Crystal; Space group; System; Functional; Result
CaLaCeZn; I4/mmm; -; PBEsol; "elastic constant C13 19.12 GPa; elastic constant C33 24.47 GPa; elastic constant C44 26.77 GPa; largest spin moment on one atom 0.790 μB; Poisson's ratio (Hill average) 0.263; longitudinal speed of sound in a polycrystal 2.944 km/s"
WSiC2; R3m; -; r2SCAN+SOC; formation energy 0.25 eV per atom
In3GaSb4; R3m; -; PBEsol; elastic Debye temperature 204.0 K
AlRhF6; R-3; ε_[1-100] = -1.5%, uniaxial; PBEsol; "lowest optical phonon at the zone centre (negative if imaginary) 161.8 cm⁻¹; mean electronic relative permittivity 2.965; long-wavelength refractive index (mean over directions) 1.722"